First-principles data

r²SCAN+U gives KFe4P3O12 (space group P21/c) an oxygen 2p occupation number per atom of 5.1 and an oxygen 2p band centre (filled states only, valence band top at zero) of -4.85 eV.